BiGe₂SbS₅, atomically thin sheet, biaxial in-plane strain ε = +2.25% by r²SCAN (remark: doubtful) → electron affinity 5.19 eV
SnSi₃ (P3m1, no. 156), pressurized to 2 GPa by PBEsol (remark: without LO-TO splitting) → highest zone-center phonon frequency 471 cm⁻¹